GaIn4P2As3 (Imm2), +3% biaxial strain in the (001) plane, other dimensions held; PBEsol (remark: without LO-TO splitting); highest phonon wavenumber at q = 0 (without LO–TO splitting) 297 cm⁻¹